Calculated properties

Task: estimate the transition-state theory on HSE06-D3(BJ)//r²SCAN+rVV10 with a ωB97M-V cluster correction result for the etch step (*O)3Si(OCH3) + HCl(g) → (*O)3SiCl + CH3OH(g) (HCl replacing OCH3) on low-cristobalite SiO2(101) with 4.9 OCH3 per square nanometre (simulation box with 1.63 nm² in-plane area) (remark: r2SCAN+rVV10 missed its lab check on barriers).
Answer: log10(r/s⁻¹) for barrier crossing per vacant site from the gas at 1 Torr and 25 °C -17.1, log10(r/s⁻¹) for barrier crossing per vacant site from the gas at 1 Torr and 250 °C -8.9, log10(r/s⁻¹) for barrier crossing per vacant site from the gas at 1 Torr and 600 °C -4.4, log10 of the rate constant in s⁻¹ for passage from the adsorbed state through the TS at 25 °C -11.6, log10 of the rate constant in s⁻¹ for passage from the adsorbed state through the TS at 250 °C -1.6 and log10 of the rate constant in s⁻¹ for passage from the adsorbed state through the TS at 600 °C 3.7